Calculated properties

When Ca2Pd3Ag (R-3m) is calculated with GGA-PBEsol, the bulk modulus B_0 is 99 GPa.
When CdGa2SnO6 (C2/c) is calculated with MACE-MPA-0 (machine-learned potential), the bulk modulus B_0 is 106 GPa.
We ran rigid-ion Morse (force field) on Ba3SrSn2O8 (Amm2, no. 38) and found that its bulk modulus B_0 is 102 GPa.
We ran PET-OMat-S (machine-learned potential) on ZrMo2Ga4 (I4/mmm) and found that its bulk modulus B_0 is 143 GPa.
We ran PET-MAD-S 1.6 (machine-learned potential) on Sc4Au3Ge (R-3m, no. 166) and found that its bulk modulus B_0 is 92 GPa.
When PbTi2O5 (Pmmn, no. 59) is calculated with SevenNet-l3i5 (machine-learned potential), the bulk modulus B_0 is 57 GPa.
When In2AlGa3P4As2 (C2, no. 5) is calculated with r²SCAN, the bulk modulus B_0 is 76 GPa.
When CoPd3Ni3 (Imm2, no. 44) is calculated with PET-OMat-S (machine-learned potential), the bulk modulus B_0 is 173 GPa.
When La3N2S (P-3m1) is calculated with GGA-PBEsol, the bulk modulus B_0 is 114 GPa.
When Fe5Rh3 (Im-3m, no. 229) is calculated with PET-OMat-S (machine-learned potential), the bulk modulus B_0 is 188 GPa.
When LuBiO4 (P21/c) is calculated with GGA-PBEsol, the bulk modulus B_0 is 122 GPa.
When Sr2Au2Al (Fdd2, no. 43) is calculated with GGA-PBEsol, the bulk modulus B_0 is 49 GPa.
We ran MACE-MPA-0 (machine-learned potential) on Mg4Pd5Cu (P4/mmm) (remark: doubtful: the cell is unstable against strain in DFT) and found that its bulk modulus B_0 is 97 GPa.
When Na4LiSbO5 (Cm) is calculated with MACE-MPA-0 (machine-learned potential), the bulk modulus B_0 is 56 GPa.
We ran GGA-PBEsol on Mg5ZrTa3 (Imm2, no. 44) and found that its bulk modulus B_0 is 75 GPa.
We ran GGA-PBEsol on VWMoPd (I4mm, no. 107) and found that its bulk modulus B_0 is 250 GPa.